ZrSe2 (Pa-3) by r2SCAN+rVV10 (remark: doubtful: it includes the strain energy of another functional's geometry) -> energy relative to the P42/nmc phase 9.53 meV atom⁻¹
ZrS2 (Pca21, No. 29) by PET-MAD-S 1.6 (machine-learned potential) -> energy relative to the P42/nmc phase -129.8 meV atom⁻¹